Within rev-vdW-DF2, TiIrCo4 (F-43m, no. 216) (remark: doubtful: it includes the strain energy of another functional's geometry) is found to have an energy of formation of -0.23 eV per atom.
Within optB88-vdW, NbCo5 (P-62m, no. 189) (remark: doubtful: it includes the strain energy of another functional's geometry) is found to have an energy of formation of -0.06 eV per atom.